Simulation summary

AlBiLaSr2O4 (#129) was studied in r²SCAN, where its magnetization M equals 0.00 μB/atom.
Within r²SCAN, scandium technetium silicide (Sc2Tc3Si) (#194) is found to have a magnetization M of 0.00 μB/atom.
Within r2SCAN+rVV10, AuAt (F-43m) is found to have a magnetization M of 0.00 μB/atom.
Within r2SCAN+rVV10, barium neodymium phosphide (Ba2Nd7P6) (#12) (remark: 4f moments left out) is found to have a magnetization M of 0.00 μB/atom.